DFT results

* Co5NbSc4 [P4/mmm]: PBEsol elastic stiffness constant C13 86.41 GPa, elastic stiffness constant C33 215.6 GPa, elastic stiffness constant C44 55.42 GPa, largest on-site spin moment 0.550 μB, ν_VRH 0.310, longitudinal acoustic velocity (polycrystalline average) 5.679 km/s
* Au6GeBi2 (0001) surface [P-3m1], 11.6 Å film: HSE06 calculated band-gap energy 0.00 eV
* PdPtZrMg (110) surface [F-43m], 13.7 Å film: r²SCAN+D3(BJ)+SOC (remark: doubtful) DOS within ~0.2 eV of EF 0.609 states/eV per atom
* Ta2Se [P4/nmm], Y substituting for Ta (14-fold site), 1 in 16: r²SCAN+D3(BJ) a-axis length 3.379 angstrom, lattice constant c 9.988 angstrom, avg. dopant–NN distance (14 neighbors) 3.080 angstrom, relative change in volume per atom 1.723 %
* NiCrN2 (110) surface [I-42d], 7.6 Å film: LDA work function Φ 5.43 eV
* Ca3YPt4 [I4/mmm], neutral Pt vacancy, 32-atom cell: PBEsol (remark: doubtful) DOS within ~0.4 eV of EF 0.342 states/eV per atom
* tetraberyllium boride (100) surface [P4/nmm], 8.3 Å film: HSE06 DOS within ~0.2 eV of EF 0.146 states/eV per atom
* MoTiV2S8 [Pmm2]: rVV10 DOS within ~0.4 eV of EF 0.516 states/eV per atom, spin polarization around the Fermi energy 18.01 %, GH 25.37 GPa, VRH-averaged elastic modulus E 65.52 GPa, largest on-site spin moment 0.779 μB, ν_VRH 0.292
* HgTl2Br4 (001) surface [C2/m], 7.4 Å film: r2SCAN E_vac − E_CBM 3.23 eV
* Pd4AuIn3 [P4/mmm], neutral In vacancy (site 3 of 3), 32-atom cell, from the pure elements: mBEEF (remark: doubtful: it includes the strain energy of another functional's geometry) formation energy 1.23 eV
* tin dioxide (100) surface [Pnma], 9.2 Å film: r2SCAN E_vac − E_CBM 6.36 eV; vs observed: SnO2 (P42/mnm): electron affinity = 4.9 eV
* Pt5MoTa2 [Cmmm]: HSE06 volume 15.5 Å^3/atom
* GaHgCdLiTe4 [I-4]: r2SCAN conduction-band effective mass 0.12 m_e
* W3V3Ge2 [R32]: r2SCAN E_f -0.22 eV/atom
* rubidium tin trichloride (010) surface [Amm2], 7.6 Å film: MS0 (remark: doubtful: the cells may differ in a second way, such as a distortion that only some of them made, so their differences needn't come from the stated change) E_vac − E_CBM 2.65 eV
* Zn3CdCsAs3 [Pmm2], neutral interstitial Zn, 32-atom cell, from the pure elements: TM (remark: doubtful: it includes the strain energy of another functional's geometry) formation energy 1.38 eV